First-principles data

* bare TiN(100), surface Ti atom (bonded to 5 N, and to Cl of the adsorbate; 0.1 Å below the adsorbate-free surface's top heavy atom; one of 2 alike) beside intact adsorbed AlMeCl2, coverage 0.86 per nm²: r²SCAN ΔSCF on r²SCAN+rVV10 geometries (remark: its lab check passed, but had no case like this; its calibration, in a metal, may not carry over) binding energy of the Ti 2p3/2 photoemission line (zero at the Fermi level, calibrated using one measured line) 454.80 eV
* amorphous indium gallium zinc oxide with an atomic ratio of In:Ga:Zn = 10:1:1, In atom (bonded to 5 O; to 6 O without the defect; 2.12 Å from the defect) at an O vacancy (charge 0; the missing O was bonded to 4 In; nearest metals In at 1.4 Å, In at 2.1 Å, In at 2.2 Å, In at 2.5 Å and In at 3.8 Å): DFT-r2SCAN (remark: not checked against measurements; a learned potential made the glass; it may ionize in a larger cell; with the core hole its sign may differ) initial-state In 1s binding energy relative to the average for indium in the defect-free film 0.42 eV, In 1s BE shift (initial state only, same atom, defective minus pristine) 0.23 eV
* N on O's site with added H near the interface of amorphous Al2O3 on β-Ga2O3(-201), interface 1, 5.9 Å deep in β-Ga2O3: DFT-r2SCAN (remark: one site in one model; shallow levels aren't counted; its depth differs with its charge) favoured charge state q at E_F = E_VBM of β-Ga2O3 1 e, most stable charge state q with Fermi level at the conduction-band minimum of β-Ga2O3 0.00 e
* Si(OSiH3)(NH2)2-NHSiH3 + H2PO4⁻ reaction in water (Si–N cleavage, silicon oxynitride cluster model), 3 extra explicit H2O, [etchant] = 1 M, associative pathway: PBE0-D3(BJ)/SMD//B3LYP-D4 (remark: this method missed its lab check; ωB97M-V's Si-N barriers are far below those from measured etch rates) Gibbs free energy of activation ΔG‡ at 25 °C for the greatest climb from the reactants or any previously reached minimum 34.7 kJ mol⁻¹, common logarithm of the transition-state theory (TST) rate per bond per second in 1 molar etchant at 25 °C 6.7
* GaSb (gallium antimonide) in #216, Zn on Ga's site at the Ga core of the 90° Shockley partial, Burgers vector 1/6⟨112⟩, line along ⟨110⟩, glide plane (111), core structure: glide set, with the double-period reconstruction, one defect per 17.3 Å of line: HSE06 on r²SCAN geometries (remark: the same calculation in r2SCAN missed its lab check in Si; only the best place tried, as it's hardly bound or is repelled; includes the potential of a charged line, which depends on the cell; an electronic state is unsure) E_b to the dislocation (q = -1, E_b > 0 attractive) -0.04 eV
* Mo2C (dimolybdenum carbide) in #60, interstitial oxygen diffusion: r²SCAN+rVV10 on rescaled r²SCAN geometries (remark: not checked against measurements; the lowest interstitial has a host atom off its site, which may take a high barrier to reach; in the undisturbed crystal it would dissolve less, bind to vacancies more strongly and perhaps move faster; reaching this path from the most stable site may cost more) 3D migration energy barrier E_m without zero-point correction 2.05 eV, E_m for 3D diffusion (incl. r2SCAN ZPE) 2.01 eV
* reaction [Co(C2H3N3)(H2O)5]³⁺ + C2H3N3 ⇌ [Co(C2H3N3)2(H2O)4]³⁺ + H2O in aqueous solution, ligand, in any protonation state: 1,2,4-triazole: ωB97M-V/SMD//B3LYP-D4 with no outer waters (remark: this method missed its lab check; the method's mean absolute error on like measurements is 9.3 log units) log10 of the association constant at 25 °C 7.9, standard molar Gibbs energy of reaction at 25 °C -44.8 kJ mol⁻¹
* ferroelectric LN in #161, tin at the niobium position (SnNb): DFT-r2SCAN unpaired electron number in the q = +2 state 1, unpaired electron number in the q = +1 state 0.0, m_loc(Sn), q = +2, PAW-sphere projection -0.01 Bohr magnetons